According to PBE0-D3(BJ)//ωB97X-D3(BJ), gaseous Mo(CH3O)Cl3 (remark: the singlet is spin-contaminated, so the true gap may be twice this) has an energy of the singlet relative to the triplet of 34.8 kJ/mol.
At the rev-vdW-DF2 on r²SCAN+rVV10 geometries level, one CH4 molecule in densified non-crystalline SiO₂ (min.-energy site, 1 cell, d(center–nearest atom) = 2.68 Å in pristine glass, min. contact d(H···O) = 2.35 Å) (remark: not checked against measurements; the glass is a bond-switching model) shows a solution energy (from the free gas, negative if bound) of 0.21 eV.
According to DFT-r2SCAN, Hf at the coincidence interface of Cu(111) with bcc Ta(110) (in place of copper at 3.1 Å from the interface, solute coverage of one atom per 0.78 nm², 14 surface cells matched to 10, twisted by 10.2°, tantalum under 3.1% and -2.7% strain) (remark: not checked against measurements; an idealized interface, with no sites tried inside the Ta) has a segregation energy from a substitutional site in bulk Cu (negative if bound) of -0.38 eV.
According to RPBE//r²SCAN+rVV10, the reaction C6H6N* + H2 → aniline + H* at a full inhibitor layer of aniline (bound by aniline → C6H6N* + ½ H2; 5.4 per nm²) on Cu(111) (clean surface) (1.48 nm² supercell) (remark: r2SCAN+rVV10 missed its lab check on layers' densities and losses) has a reaction energy (from the separated reactants to the adsorbed products) of -0.38 eV, a reaction energy (from the separated reactants to the separated products) of -2.15 eV, a reaction energy (from the separated reactants to the separated products, with the surface annealed) of -2.49 eV and a desorption energy of the gaseous product of -1.77 eV.
According to optB88-vdW//rev-vdW-DF2, the reaction CH3C(O)CHC(CH2)O* → CH3CCHC(CH2)O* + O* on Co/Si-terminated CoSi(100) precovered with 15.4 Si per nm² (1.17 nm² cell) (remark: not checked against measurements; the surface itself rearranges; an adsorbed state may be short-lived) has a reaction energy (each species adsorbed separately) of -1.20 eV.
According to RPBE, B in an interstitial site at the commensurate NiAl(110)/3C-SiC(111) interface with Si termination on the SiC side (solute coverage 1 atom per 1.16 nm², 10:14 coincidence cell, 10.9° rotation, SiC strained 1.4% and -0.6%) (remark: not checked against measurements; an idealized interface, with no sites tried inside the SiC) has a segregation energy from an interstitial site in bulk NiAl (negative if bound) (most stable site) of -2.50 eV.
At the transition-state theory on ωB97M(2)//PBE0-D3(BJ) level, the gas-phase reaction BiH2(SH) → BiH + H2S (remark: not checked against measurements; the products need a change of spin) shows a log10 of the high-pressure rate constant in s⁻¹ (200 °C) of -0.7, a log10 of the high-pressure rate constant in s⁻¹ (300 °C) of 1.8 and a log10 of the high-pressure rate constant in s⁻¹ (400 °C) of 3.5.
According to r²SCAN+rVV10, the reaction Si4H10(g) → Si2H5* + Si2H5* (dissociative adsorption) at two bonded surface atoms (bare Si and bare Si) on otherwise H-saturated Si(110) (1.25 nm² surface cell) (remark: crowded by its periodic images) has a zero-point correction to the activation barrier (from the adsorbed state) of -0.05 eV and a zero-point correction to the transition-state energy (relative to the separated reactants) of -0.06 eV.
According to rev-vdW-DF2, a 4-atom Sn cluster on bare α-Al2O3(0001) (lowest form found, unreacted with the surface) (remark: the same calculation in r2SCAN+rVV10 missed its lab check; the flat form isn't level) has a binding energy per atom against isolated adatoms (positive if bound) of 0.95 eV, an energy to detach one atom as an isolated adatom of 1.20 eV and an energy to split into adsorbed clusters of 2 and 2 atoms of 1.88 eV.
According to r²SCAN on r²SCAN+rVV10 geometries, one N2 molecule in organosilicate glass (SiCOH) with one methyl group to three Si (modelled as Si30C10O55H30) (at one cell's lowest site, centred 3.42 Å from the nearest atom of the undisturbed glass, closest contact N to H 3.15 Å) (remark: not checked against measurements; the glass is a bond-switching model) has a solution energy (from the free gas, negative if bound) of -0.09 eV.
At the r²SCAN+rVV10 level, isolated Zr atom on a suspended pristine 1H-MoS₂ monolayer (remark: this method missed its lab check; a lower state that displaces an atom of the sheet isn't counted) shows a binding energy (at its deepest site, against the free atom, positive if bound) of 2.96 eV and an energy relative to bulk Zr (at its deepest site) of 3.00 eV.
According to r²SCAN + Boltzmann transport with a constant mean free path, orthorhombic RhBi₃ (Pnma, No. 62) (structure optimized with r2SCAN, axes chosen so that c > a > b) (remark: this method missed its lab check; without dispersion, so weakly bound layers or chains may lie too far apart; the mean Hall coefficient's sign depends on the scattering that is assumed; so anisotropic that a polycrystal's value can lie far from the mean) has an ordinary weak-field Hall coefficient at 295 K (negative if electron-like) (field along a) of 1.27 ×10⁻¹⁰ m³/C, an ordinary weak-field Hall coefficient at 295 K (negative if electron-like) (field along b) of 1.22 ×10⁻¹⁰ m³/C, an ordinary weak-field Hall coefficient at 295 K (negative if electron-like) (field along c) of 5.08 ×10⁻¹⁰ m³/C and an ordinary weak-field Hall coefficient at 295 K (negative if electron-like) (averaged over directions) of 2.52 ×10⁻¹⁰ m³/C.
According to B2GP-PLYP-D3(BJ)//ωB97X-D3(BJ), gaseous BH(NH3) (name: amminehydridoboron) (remark: not checked against measurements; a ground state's spin is unsure) has a vertical ionization energy of 6.39 eV and an adiabatic ionization energy of 6.02 eV.
At the DFT-r2SCAN level, W substituting for Si at the (112)[1-10] symmetric tilt grain boundary in C11b WSi2 (substituting for Si 2.8 Å from the boundary plane, one antisite atom per 0.82 nm²) (remark: not checked against measurements) shows a segregation energy from a substitutional site in bulk WSi2 (negative if bound) of -1.50 eV.
According to RPBE, AsH3 adsorbed on bare Pt(111) (coverage 0.94 per nm², reacted: split into As (on Pt) and 3 × H (on Pt), 3 As-H bonds opened) (remark: the same calculation in r2SCAN+rVV10 missed its lab check; other products may be lower) has a reactive adsorption energy from the gas (negative if exothermic) of -2.97 eV.
At the transition-state theory on rev-vdW-DF2//r²SCAN+rVV10 level, the reaction O-H* + MoCl5 → O-MoCl4* + HCl at a full inhibitor layer of acetylacetone (enol) (bound by Hacac + OH* → C5H7O2* + H2O; 3.3 per nm²), less one molecule per cell, on a-HfO₂ with an OH site density of 6.7 sites/nm² (1.19 nm² slab cell, gas phase at 10 Pa) (remark: not checked against measurements; one patch of a glass that a learned potential made; with estimated vibrations) shows a log10 of the net rate per site in s⁻¹, ignoring competing reactions (250 °C) of -1.3, a log10 of the net rate per site in s⁻¹, ignoring competing reactions (400 °C) of -1.2 and a log10 of the net rate per site in s⁻¹, ignoring competing reactions (550 °C) of -1.1.